formula, space group, case, functional, remark, result
MoS2, -, "Mo PKA, 2H, 6-fold S-coordinated PKA, 150 atoms, T = 0 K, r2SCAN+rVV10 lattice constants, PKA direction [-1 0.52 0.48 0.11] at 36° to a bond, impact parameter 0.9 Å on the Mo atom 3.0 Å ahead, one run, E_PKA = 32.6 eV", r2SCAN molecular dynamics, -, E_pot(t = 767.86 fs) − E_pot(perfect crystal) 15.82 eV
GaSb, F-43m, "Sb PKA, single 13.1 eV recoil event, 4 Ga nearest neighbours, 144-atom supercell at 0 K, initial velocity ~3° from [100] and 52° from the vector to one of those neighbours, aimed to miss the Ga atom 4.7 Å ahead by 2.0 Å", PBEsol on r2SCAN geometries, not checked against measurements, trajectory's peak potential energy above that of the defect-free crystal 9.27 eV
GaInO4Zn, -, "O PKA, layered, Ga/Zn ordering, b < a < c, PKA with 3 In and 1 Zn nearest neighbours, 182 atoms at 0 K, fired roughly 3° away from [100], 60° from the closest bond, track passing 0.9 Å from the In atom 3.9 Å ahead, one simulation of a 14.3 eV kick", PBEsol on r2SCAN geometries, not checked against measurements; may depend on the k-points and the cell's size, trajectory's peak potential energy above that of the defect-free crystal 9.67 eV
InP, F-43m, "P PKA, single 15.7 eV recoil along [0.17 -1 0.01] in a 144-atom cell at 0 K, 4-fold In coordination, launched 48° from the vector to a bonded neighbour, initial line of flight passing 1.7 Å from the In atom 4.6 Å ahead", HSE06 on r2SCAN geometries, not checked against measurements, trajectory's peak potential energy above that of the defect-free crystal 12.91 eV